RPBE run on Ag3As in Pmmn, (001) surface, slab: large finished: adsorption energy of S by RPBE = -0.28 eV
RPBE run on hexagonal copper arsenide (CuAs) in No. 194, (10-10) surface finished: adsorption energy of S by RPBE = 0.47 eV
RPBE run on CuAl2-type AgIn2 (110) (remark: relaxed again to a volume 9% larger than its try's) finished: adsorption energy of S by RPBE = -0.34 eV
RPBE run on orthorhombic tungsten molybdenum gold silicide (W2MoAu2Si5) in No. 59, (001) surface finished: adsorption energy of S by RPBE = -0.54 eV
RPBE run on Zr3Al2Si in Cmcm, (010) surface finished: adsorption energy of S by RPBE = -2.57 eV